Computed values

[r²SCAN] RhBi (P4/nmm, #129): density = 9.79 g/cm³, energy above competing phases = 92 meV/atom, cohesive energy = 3.96 eV/atom, states at Fermi level = 0.28 per eV per atom; vs experiment: RhBi (P63/mmc): density = 12.65 g/cm³ (pycnometric)
[r²SCAN] Li4Sr2CaSi2N6 (Cm, #8): density = 3.39 g/cm³, energy above competing phases = 31 meV/atom, cohesive energy = 4.41 eV/atom
[r2SCAN+U] CaFeHfSb2(PO4)6 (R3, #146): density = 3.94 g/cm³, energy above competing phases = 19 meV/atom
[r²SCAN] La3HfN4 (R-3m): density = 8.27 g/cm³, energy above competing phases = 75 meV/atom, cohesive energy = 6.24 eV/atom, states at Fermi level = 0.20 per eV per atom
[r²SCAN] Ba2Ac2GeSe2S (Pmma, #51): density = 6.02 g/cm³, energy above competing phases = 47 meV/atom, cohesive energy = 4.86 eV/atom, states at Fermi level = 0.10 per eV per atom
[r²SCAN] Ag24Cd7O32 (I23, #197): density = 7.65 g/cm³, energy above competing phases = 20 meV/atom, cohesive energy = 3.04 eV/atom, states at Fermi level = 0.37 per eV per atom
[r²SCAN] monoclinic double perovskite Sr2CaMoO6: density = 4.90 g/cm³, energy above competing phases = -21 meV/atom, cohesive energy = 5.77 eV/atom
[r2SCAN+rVV10] AgZn2GaTe4 (I-42m): density = 5.83 g/cm³, energy above competing phases = 4 meV/atom, cohesive energy = 2.84 eV/atom